Computed values

1. Cu₂Mn₈Se₉ (Cm): r²SCAN average volume per atom 23.7 Å^3/atom